Simulation summary

Si-Si scission by H2O(l) (Si model cluster: SiH₂F-SiH₃), associative route in pure H₂O, 3 explicit waters in addition to the reactants; DLPNO-CCSD(T)/CBS//B3LYP-D4 plus ωB97M-V/SMD solvation (remark: this method missed its lab check; in ωB97M-V/SMD it lies below a neighboring minimum, so is no barrier from that side); Gibbs energy of the first transition state relative to the separated reactants (Si-O forms and 2 H transfers, 25 °C): 78.5 kJ/mol
reaction Ru(Me-amd)2(CO)* → Ru(Me-amd)2* + CO* on Ru/Si-terminated CsCl-type RuSi(110), Me-amd: N,N'-dimethylacetamidinate; r²SCAN+rVV10//rev-vdW-DF2 (remark: this method puts whole depositions too far uphill); reaction energy (each species adsorbed separately): -0.28 eV
amorphous InGaZnO₄ generated with a cooling rate of 3 K/ps, Zn atom (bonded to 4 O; 3.86 Å from the defect) at an O vacancy holding one H (charge +1; as H on metal; the missing O was bonded to 2 Ga and 2 Zn; nearest metals Zn at 1.6 Å, Zn at 2.2 Å, Ga at 2.3 Å, Ga at 2.6 Å and Ga at 3.5 Å); LAK on r²SCAN geometries (remark: such values missed their lab check; a learned potential made the glass); quadrupole coupling C_Q of ⁶⁷Zn: 28.9 MHz
(0001)-oriented β-Si₃N₄ with 6.0 NH₂ and 6.0 NH surface species per nm², band of the N-H stretch of NH bonded to Mo and N (mixed with the antisymmetric N-H stretch of hydrogen-bonded NH2 bonded to N; one mode per cell) at the reacting site after the step N-MoF5* + N2H4 → N-MoF4(NHNH2)* + HF (earlier: MoF6 binds at N-H and loses F as HF; one surface proton had also moved), cell area 1.5 nm²; rev-vdW-DF2 (remark: not checked against measurements; the product may have lower forms); infrared intensity (per cell, field normal to the surface): 4.1 km/mol
reaction Ta(N(CH3)2)2* → Ta(N(CH3)2)* + N(CH3)2* on N-terminated ε-TaN(10-11); harmonic transition-state theory on optB88-vdW//rev-vdW-DF2 (remark: the same calculation in rev-vdW-DF2 missed its lab check on barriers); log10 of the forward rate constant in s⁻¹ (200 °C): 4.9; log10 of the forward rate constant in s⁻¹ (300 °C): 6.2; log10 of the forward rate constant in s⁻¹ (400 °C): 7.2; log10 of the backward rate constant in s⁻¹ (300 °C, per site at unit coverages): 6.4
amorphous In-Ga-Zn oxide (In:Ga:Zn = 2:2:1), O atom (bonded to 2 Ga and 2 Zn at 1.92 to 2.19 Å), defect-free, quenched sample 4; LAK on r²SCAN geometries (remark: such values missed their lab check; a learned potential made the glass); quadrupole coupling C_Q of ¹⁷O: -2.83 MHz
gas-phase reaction Zr(CF3)(OMe)3 → Zr(CF3)(OMe)2 + OMe; r²SCAN-D4//PBE0-D3(BJ) (remark: not checked against measurements; a species has a lower, rearranged form); bond dissociation enthalpy at 298 K: 451.5 kJ/mol
amorphous mixed oxide of indium, gallium and zinc in the atomic proportions 1:1:2, O atom (bonded to 1 In and 2 Zn at 1.90 to 2.14 Å), pristine structure from quench run 5; LAK on r²SCAN geometries (remark: such values missed their lab check; a learned potential made the glass); quadrupole coupling C_Q of ¹⁷O: 3.44 MHz
amorphous Al2O3 with 7.2 OH per nm², surface Al atom (bonded to 4 O, and to Cl of the adsorbate; 1.5 Å below the adsorbate-free surface's top heavy atom) beside reacted HCl (split into Cl (on Al) and H (on O)), coverage 0.90 per nm²; HSE06 ΔSCF on r²SCAN+rVV10 geometries (remark: its lab check passed, but had no case like this; one small patch, and a learned potential made the glass; the surface is metastable, as it has a lower form; its calibration, in a metal, may not carry over; other products may be lower); core-level Al 2p3/2 binding energy (from the vacuum level of the adsorbate-free surface, calibrated to one measured line): 79.91 eV
Cu vacancy on Al/Cu-terminated D513 Cu2Al3(10-10), unreconstructed, termination with the lowest surface energy; PBEsol (remark: not checked against measurements; its lowest form is Cu vacancy plus Al on Cu's site plus Cu on Al's site; this ideal face wouldn't be stable in equilibrium); effective formation energy (against the bulk, stoichiometric crystal at 300 °C): -0.17 eV
bixbyite indium(III) oxide, copper substituting for indium (CuIn), 6-fold O-coordinated In site, mean distance 2.18 Å, total magnetic moment 3 μB for q = +1 and 2 μB for q = 0; HISS (remark: the spin is unsure; the carrier changes its orbital on the way; such barriers missed their lab check, and real ones can be far lower); Marcus capture barrier (electron capture at charge +1): 0.59 eV
reaction AlH(CH₃)₂(g) + SiH₄(g) → Al(SiH₃)(CH₃)₂(g) + H₂(g); ωB97M-V//ωB97X-D3(BJ) (remark: not checked against measurements); activation enthalpy at 298 K (from separated reactants, singlet path): 108.2 kJ/mol